Simulation summary

r2SCAN run on alpha-Al2O3 (space group R-3c), C on Al's site next to C on O's site, charge +3, C1 symmetry, local vibrational mode: the 3rd highest of 4, shared by the defect's C and C (remark: its lab check passed, but had no case like this; the structure may be metastable in r2SCAN) finished: harmonic wavenumber = 997 cm-1, harmonic wavenumber (¹³C in place of ¹²C at both of the defect's C) = 974 cm-1
PBEsol run on carbon (space group Fd-3m), in tension along [210], other stresses relaxed finished: true tensile stress (at 1% tensile strain) = 10.9 GPa, true tensile stress (at 2.5% tensile strain) = 26.4 GPa, true tensile stress (at 5% tensile strain) = 49.8 GPa, true tensile stress (at 7.5% tensile strain) = 70.1 GPa, true tensile stress (at 10% tensile strain) = 87.4 GPa, true tensile stress (at 12.5% tensile strain) = 101.5 GPa
r2SCAN run on hafnon (hafnium(IV) silicate), Ti_i center, in the lowest form on its migration path (remark: the supercell may bias an open shell's anisotropy; not checked against measurements) finished: lowest principal value of the elastic dipole (positive if it expands the crystal) (charge +2, Fermi level at the valence band top) = 9.7 eV, middle principal value of the elastic dipole (positive if it expands the crystal) (charge +2, Fermi level at the valence band top) = 13.2 eV, highest principal value of the elastic dipole (positive if it expands the crystal) (charge +2, Fermi level at the valence band top) = 25.5 eV
transition-state theory on rev-vdW-DF2//r2SCAN+rVV10 run on α-cristobalite SiO2(101) with 4.9 F atoms per nm², ligand transfer F* + SiCl4 → Cl* + SiFCl3, which hands Cl to a top Si atom (originally bonded to 3 O and 1 F), 1.63 nm² cell (remark: r2SCAN+rVV10 missed its lab check on barriers) finished: log10 of the rate of crossing the barrier in s⁻¹ (from the gas at 1 Torr, per free site, 150 °C) = -20.4, log10 of the rate of crossing the barrier in s⁻¹ (from the gas at 1 Torr, per free site, 250 °C) = -16.3, log10 of the rate of crossing the barrier in s⁻¹ (from the gas at 1 Torr, per free site, 350 °C) = -13.5, log10 of the rate constant of crossing the barrier in s⁻¹ (from the adsorbed state, 150 °C) = -12.4, log10 of the rate constant of crossing the barrier in s⁻¹ (from the adsorbed state, 250 °C) = -7.8, log10 of the rate constant of crossing the barrier in s⁻¹ (from the adsorbed state, 350 °C) = -4.7
r2SCAN+rVV10 run on AlN held in the flat h-BN-type structure with 8.33% cation substitution by yttrium arranged as complete [0001] columns, stress-free, Al44Y4N48 cell (remark: not checked against measurements) finished: lattice constant a = 3.330 Å, lattice constant c = 4.314 Å
r2SCAN-D4//ωB97X-D3(BJ) run on Cl atom elimination from MoF2Cl2 upon gas-phase electron capture to leave the MoF2Cl⁻ anion (remark: not checked against measurements) finished: thermochemical threshold energy at 0 K = 1.96 eV
r2SCAN with semicore states run on amorphous InGaZnO4, Zn atom (bonded to 3 O at 1.90 to 1.92 Å), defect-free, quenched sample 8 (remark: such values missed their lab check; a learned potential made the glass) finished: quadrupole coupling C_Q of ⁶⁷Zn = 56.3 MHz
transition-state theory on rev-vdW-DF2//r2SCAN+rVV10 run on OH-terminated amorphous HfO2 (6.7 OH nm⁻²), reaction O-H* + Ru(EtCp)2 → O-Ru(EtCp)* + EtCpH (Ru(EtCp)2 = bis(ethylcyclopentadienyl)ruthenium) at a full inhibitor layer of ethanol (bound by EtOH + OH* → C2H5O* + H2O; 5.9 per nm²), 1.19 nm² cell, gas at 10 Pa (remark: not checked against measurements; from a constrained structure, not a true saddle; one patch of a glass that a learned potential made; with estimated vibrations) finished: log10 of the rate constant of the reaction from the adsorbed state in s⁻¹ (250 °C) = -53.9
r2SCAN+rVV10 with PBEsol's Born charges and ε∞ run on perovskite SrTiO3 with 3 Ca for Sr in 8 formula units, one quasi-random cell, stress-free, space group Pm, pseudocubic axes a ≤ b ≤ c, single domain at 0 K and fixed strain (remark: this method missed its lab check; the perovskite cell's tilts and polarity may come from its cation order; the cell is polar, so this may be a frozen ferroelectric's response; omits the quantum motion that keeps real SrTiO3 non-polar) finished: permittivity between fields of ±1 MV/cm (along a) = 204, polarization induced by 1 MV/cm (along a) = 17.94 μC/cm², energy density stored at 1 MV/cm (along a) = 6.47 J/cm³
PBE0-D3(BJ)//ωB97X-D3(BJ) run on gas-phase dissociative electron attachment e⁻ + AlMe2(vinyl) → AlMe2⁻ + C2H3 (remark: not checked against measurements) finished: thermochemical threshold energy at 0 K = 2.97 eV
LAK ΔSCF on r2SCAN geometries run on amorphous In-Ga oxide (In:Ga = 3:1), O atom (of a hydroxyl; neighbours Ga at 1.92 Å (which has 3 O), In at 2.32 Å (6 O), In at 2.34 Å (6 O); H at 0.970 Å; 0.97 Å from the defect) at an O vacancy holding two H (charge +2; as one H on metal and a hydroxyl; the missing O was bonded to 2 In and 2 Ga; nearest metals Ga at 2.0 Å, In at 2.2 Å, Ga at 2.2 Å, In at 2.7 Å and Ga at 3.4 Å) (remark: a learned potential made the glass; without the cell's charged background, about 0.2 eV higher per unit of positive charge) finished: core-level O 1s binding-energy shift (relative to its element's mean in the defect-free film) = 2.56 eV
DD-PBE0 on HSE06 geometries run on hexagonal lanthanum sesquioxide (space group P-3m1), N_O center, charge 0, spin 1/2, on the O site with 6 La at a mean 2.73 Å, about D3d symmetry, nucleus: N with 6 La at 2.76 to 2.77 Å and 6 O at 3.14 to 3.15 Å, part of the defect and with the most spin finished: isotropic ¹⁴N hyperfine coupling a = 12.0 MHz, axial ¹⁴N hyperfine coupling b (A∥ = a + 2b) = 35.6 MHz, quadrupole coupling eQVzz/h of ¹⁴N = 6.27 MHz, net spin on the atom (in its Voronoi cell) = 0.896 electrons
PBE0-D3(BJ)/SMD//B3LYP-D4 run on the aqueous cleavage of the Si-Ge bond of SiH2(OH)-GeH3 (a cluster model of SiGe) by HF2⁻, 3 further explicit waters, etchant at 1 mol/L, associative path (remark: this method missed its lab check; ωB97M-V's barriers for Ge and SiGe are far above those from measured etch rates) finished: Gibbs energy barrier at 25 °C (largest rise from the reactants or any minimum reached first) = 51.6 kJ/mol, log10 of the Eyring rate per bond in s⁻¹ (25 °C, 1 mol/L of etchant) = 3.8
LAK + defect scattering theory run on zirconium trialuminide (space group I4/mmm), Ru_Al center, the 4e Al site, D023 structure (remark: not checked against measurements) finished: residual resistivity in the dilute limit (averaged over directions) = 69.0 μΩ cm per at.%
r2SCAN+rVV10 run on a 3-layer stack of MoSe2 in AbA BcB AbA stacking, sites lettered from the bottom, anions in capitals, in an applied vertical field D/ε0, positive upward, atoms held fixed (remark: not checked against measurements) finished: out-of-plane electronic polarizability per area over ε0 (slope of the potential step against the field) = 16.73 Å
transition-state theory on r2SCAN+rVV10 run on bare C54-phase TiSi2(001), reaction [C4H7O]* + Ru(tmm)(CO)3 → [C4H7O]Ru(tmm)(CO)2* + CO (Ru(tmm)(CO)3 = tricarbonyl(trimethylenemethane)ruthenium) at a full inhibitor layer of butanal (bound by butanal → C4H7O* + H*; 3.8 per nm²), less one molecule per cell,, 1.57 nm² cell, gas at 10 Pa (remark: not checked against measurements; a spectator ligand has slipped on or left its metal; the slab has a lower form; with estimated vibrations) finished: log10 of the net rate per site in s⁻¹, ignoring competing reactions (150 °C) = -15.0, log10 of the net rate per site in s⁻¹, ignoring competing reactions (250 °C) = -12.2, log10 of the net rate per site in s⁻¹, ignoring competing reactions (350 °C) = -10.4